Computed values

At the r2SCAN+rVV10 and r2SCAN level, AsTeSe2 in No. 1 shows a maximum longitudinal piezoelectric modulus e of 0.26 C/m², a max. longitudinal piezo coefficient d of 19.5 pC/N, an absolute value of the hydrostatic piezoelectric charge coefficient of 19.0 pC/N, a longitudinal g_max of 295 mV m/N, a max. thickness-mode k² of 5.4 % and a peak electromechanical coupling k² of the shear thickness mode of 3.8 %. According to r²SCAN, tungsten trioxide in No. 19 has a maximum longitudinal piezoelectric modulus e of 0.07 C/m², a max. longitudinal piezo coefficient d of 0.8 pC/N, a maximum shear piezoelectric charge constant of 5.7 pC/N, an absolute value of the hydrostatic piezoelectric charge coefficient of 0.0 pC/N, a longitudinal g_max of 2.9 mV m/N and a max. thickness-mode k² of 0.0 %.